{"formula": "Si(110) with adsorbed H covering the rest of the surface", "case": "band of the antisymmetric deformation of SiH3 bonded to Si (2 modes per cell) at the reacting site before the step SiH3* → SiH* + H2(g) (at two bonded surface atoms (Si-SiH3 and Si-H)), 1.3 nm² cell", "xc": "rev-vdW-DF2", "remark": "not checked against measurements", "surface-normal component of the infrared intensity per cell [km/mol]": 2.8}
{"formula": "(101) surface of α-cristobalite SiO₂ with 4.9 Q³ silanols/nm²", "case": "band of the rock of CH3 bonded to N (the 3rd highest in wavenumber of 3 such; 2 modes per cell) at the reacting site after the step O-Hf(C5H5)(NMe2)2* → O-HfH(C5H5)(NMe2)* + MeN=CH2 (earlier: HfCp(NMe2)3 binds at O-H and loses NMe2 as HNMe2), 1.6 nm² cell", "xc": "r²SCAN+rVV10", "remark": "not checked against measurements; the product may have lower forms", "surface-normal component of the infrared intensity per cell [km/mol]": 3.7}